{"compound": "KCr3Te3", "space_group": "P63/m", "method": "r2SCAN", "electron effective mass m* [m_e]": 0.88}